Simulation summary

| Formula | Space group | Functional | Mean distance from the Au site to its 12 nearest neighbours [Å] |
|---|---|---|---|
| Pd3Au2In2 | C2/m | PBEsol | 2.883 |
| Al3Au7 | C2/m | r2SCAN | 2.955 |